DFT results

Q: What does r²SCAN on a learned potential's paths give for O diffusion via vacancies in Ti<sub>6</sub>O (P-31c, trigonal) (path: the easiest that leads in all three directions)?
A: The 3D migration barrier is 2.62 eV.

Task: estimate the r2SCAN result for the (110) surface of La2Cu2O5 (Pbam) (ending in half a plane of O over La).
Answer: E − E<sub>VBM</sub> of occupied surface states 0.14 eV, onset of empty surface states below the bulk CB edge 0.43 eV and average surface stress (f<sub>xx</sub> + f<sub>yy</sub>)/2 (positive in tension) -0.9 N/m

Q: What does HSE06 give for Be<sub>B</sub> in huntite-type yttrium aluminum borate (site 9e at 0.56 0 0.5) (remark: further charges may be stable)?
A: The (0/-) defect level above the top of the valence band is 0.92 eV and the (0/-) defect level below the bottom of the conduction band is 6.44 eV.

Q: What does r²SCAN with HSE06 band edges give for Cl<sub>O</sub> in GeNb<sub>2</sub>O<sub>6</sub> (Cc, monoclinic) (site 4a at 0.06 0.08 0.29) (remark: further charges may be stable)?
A: The emission linewidth at 300 K for hole capture by the 0 charge state is 0.51 eV.

Q: What does r²SCAN with HSE06 band edges give for H<sub>i</sub> in Rh2O3(II)-type aluminum oxide?
A: The (+/-) defect level above the top of the valence band is 5.49 eV and the (+/-) defect level below the bottom of the conduction band is 2.00 eV.

Q: What does r²SCAN with HSE06 band edges give for Cl<sub>O</sub> in KNa<sub>2</sub>O(OH) (I4mm, tetragonal) (site 2a at 0 0 0.36)?
A: The (+/0) defect level above the top of the valence band is 3.80 eV and the (+/0) defect level below the bottom of the conduction band is 0.04 eV.

Q: What does r2SCAN give for the (110) face of barium magnesium fluoride (BaMgF<sub>4</sub>) (Cmc2<sub>1</sub>, orthorhombic) (F-terminated, with Ba beneath)?
A: The surface energy σ is 0.66 J/m^2.

Q: What does r²SCAN with HSE06 band edges give for Ti<sub>Sn</sub> in Ti<sub>2</sub>SnO<sub>6</sub> (P-31m, trigonal) (in the growth that favours it most) (remark: further charges may be stable)?
A: The defect formation energy E^f for a mid-gap Fermi level is 0.55 eV.

Task: estimate the r2SCAN result for the Nb<sub>2</sub>Te<sub>3</sub>O<sub>11</sub>(011) surface (P2<sub>1</sub>2<sub>1</sub>2, orthorhombic) (terminated by O (out of TeO<sub>2</sub>), with O, O, Te, O, TeO (out of TeO<sub>2</sub>) and O beneath).
Answer: surface energy σ 0.59 J/m^2

Q: What does r2SCAN give for the (310) surface of Sr2PrCu2GaO7 (Ima2) (ending in Cu over Ga, from the bulk band edges) (remark: 4f levels left out)?
A: The E<sub>vac</sub> − E<sub>CBM</sub> is 3.70 eV.

Q: What does r²SCAN+rVV10 give for the KPrS<sub>2</sub>(0001) surface (R-3m, rhombohedral) (terminated by half a layer of K, with S beneath)?
A: The average surface stress (f<sub>xx</sub> + f<sub>yy</sub>)/2 (positive in tension) is -0.3 N/m.

Q: What does r²SCAN with HSE06 band edges give for P<sub>O</sub> in bixbyite dysprosia (remark: further charges may be stable; 4f levels left out)?
A: The (3+/+) defect level above the top of the valence band is 2.31 eV, the (3+/+) defect level below the bottom of the conduction band is 3.17 eV, the (+/-) defect level above the top of the valence band is 3.38 eV and the (+/-) defect level below the bottom of the conduction band is 2.10 eV.